Computed values

reaction SiH3SiH* → SiH3* + SiH* on Si/Ti-terminated C54-TiSi2(131) (axes a < b < c); r2SCAN+rVV10//rev-vdW-DF2 (remark: the same calculation in rev-vdW-DF2 missed its lab check; an adsorbate has partly split); activation barrier from the adsorbed reactant 0.09 eV
CCHCHCHC* fragmentation step giving CHCHC* + CHC* on an Ru(10-11) slab; rev-vdW-DF2 (remark: this method missed its lab check); activation barrier from the adsorbed reactant 1.08 eV
reaction MoH2(cyclo[CCHCHCHCH])(Cp)* → MoH2(Cp)* + cyclo[CCHCHCHCH]* on Mo(321); r2SCAN+rVV10//rev-vdW-DF2 (remark: the same calculation in rev-vdW-DF2 missed its lab check); activation barrier from the adsorbed reactant 0.46 eV
reaction AlH3(N(CH3)3)* → AlH3* + N(CH3)3* on Al-terminated θ-CuAl2(001) precovered with 2.2 acac per nm², 1.83 nm² cell, acac: acetylacetonate; optB88-vdW//rev-vdW-DF2 (remark: the same calculation in rev-vdW-DF2 missed its lab check on clean surfaces' barriers; the surface itself rearranges; the layer rearranges into a higher form than its reference, and a lower one may exist; the layer has a lower arrangement that the search missed; only an estimate, as no saddle converged); activation barrier from the adsorbed reactant 1.07 eV
carbon-depositing step CCCCC* → CCCC* + C* on the (111) face of iridium; optB88-vdW//rev-vdW-DF2 (remark: the same calculation in rev-vdW-DF2 missed its lab check); activation barrier from the adsorbed reactant 1.48 eV
the reaction SiClN(CH3)2* → SiN(CH3)2* + Cl* on Si-terminated NiSi2(111); rev-vdW-DF2 (remark: this method missed its lab check); activation barrier from the adsorbed reactant 0.55 eV
reaction Ni(acac)2* → Ni(CH3C(O)CC(CH3)O)(acac)* + H* on Al/Ni-terminated NiAl(110) precovered with 21.9 Ni per nm², 1.64 nm² cell, acac: acetylacetonate; optB88-vdW//rev-vdW-DF2 (remark: the same calculation in rev-vdW-DF2 missed its lab check on clean surfaces' barriers; the program warned about an electronic state; the surface itself rearranges); activation barrier from the adsorbed reactant 1.47 eV
Co(CH3CH(CH3)NCHCHNC(CH3)CH3)* → Co* + CH3CH(CH3)NCHCHNC(CH3)CH3* on CoAl(110) (mixed Al/Co termination); rev-vdW-DF2 (remark: this method missed its lab check; the saddle has no imaginary mode on a rigid slab; the program warned about an electronic state); activation barrier from the adsorbed reactant 1.08 eV